Calculated properties

α-quartz SiO2(0001) with 9.7 geminal silanols per nm², recoil ejection of OH from the surface, individual trajectory after a 8.136 eV surface-normal kick toward the vacuum on OH as a whole, linked to the slab by 1 O–Si bond, its O located 0.01 Å below the uppermost atom, 1.44 nm² cell at 0 K by r²SCAN molecular dynamics → largest substrate-atom displacement u_max at the instant the emitted OH gets clear 0.85 angstrom
β-Si3N4(10-10) with 4.5 NH2 and 4.5 NH per nm², recoil ejection of NH2 from the surface, kick along the outward normal to the group NH2 as a whole, which has 1 N-Si bond to the surface and whose N lies 0.52 Å below the highest atom, 1.32 nm² cell at 0 K, one trajectory after a recoil of 5.418 eV by r²SCAN molecular dynamics → largest substrate-atom displacement u_max at the instant the emitted NH2 gets clear 0.50 angstrom
bare buckled-dimer Si(100)-p(2×2) + H (13.5 nm⁻²), recoil ejection of SiH3 from the surface, 1.18 nm² cell, 0 K, one simulation of a 3.858 eV kick along the outward normal to the whole SiH3 unit, which is anchored by 1 Si-Si bond and whose Si sits 0.90 Å below the top atom by r²SCAN molecular dynamics → largest substrate-atom displacement u_max at the instant the emitted SiH3 gets clear 1.14 angstrom